Task: estimate the GGA-PBEsol result for MoNbTa₂C₄ [C2/m, monoclinic] (+0.75% biaxial strain in the (100) plane).
Answer: lattice constant a 10.29 Å, lattice constant b 3.142 Å, lattice constant c 5.464 Å, density 11.44 g/cm³, mean distance to the nearest neighbour 2.196 Å and shortest distance from Mo to its first shell of neighbours 2.218 Å

Task: estimate the r²SCAN result for Pb2ZrSnO6 [Fm-3m] (on the lattice of Ba2ZrSnO6).
Answer: computed smallest direct gap 2.901 eV